| crystal | symmetry | case | theory | remark | reduction in lattice thermal conductivity at 300 K [%] | defect-induced thermal resistivity at 300 K [m K/kW] |
|---|---|---|---|---|---|---|
| wurtzite AlN | - | Cd_Al defect, charge -1, no free-carrier scattering, 1e20 defects/cm³, averaged over directions | HSE06 (partly with r2SCAN force constants) + T-matrix and Boltzmann transport | the same calculation in r2SCAN missed its lab check on dopants that give free carriers; the defect's scattering is probably a little low; from a small supercell, whose images affect the defect strongly | 61 | 4.7 |
| 3C-SiC | F-43m | Ti_i defect, charge +4, no free-carrier scattering, 1e20 defects/cm³ | r2SCAN + T-matrix and Boltzmann transport | this method missed its lab check on dopants that give free carriers; the defect's scattering is probably a little low; may not be converged in the phonon mesh | 55 | 2.4 |
| diamond cubic Si | Fd-3m | interstitial Zn, neutral, 1e20 defects/cm³ | PBEsol (partly with r2SCAN force constants) + T-matrix and Boltzmann transport | the same calculation in r2SCAN missed its lab check; from a small supercell, whose images affect the defect strongly | 51 | 8.0 |
| zinc-blende GaAs | F-43m | interstitial B, charge +1, no free-carrier scattering, 1e20 defects/cm³ | r2SCAN + T-matrix and Boltzmann transport | this method missed its lab check on dopants that give free carriers; the defect's scattering is probably a little low | 49 | 23 |